First-principles data

r2SCAN with HSE06 band edges run on chalcopyrite AgGaS2 [I-42d], Ag vacancy, in the growth that favours it most finished: formation energy in the +1 charge state with the Fermi level at the valence band maximum = 1.45 eV, formation energy in the 0 charge state with the Fermi level at the valence band maximum = 1.03 eV, formation energy in the -1 charge state with the Fermi level at the valence band maximum = 1.14 eV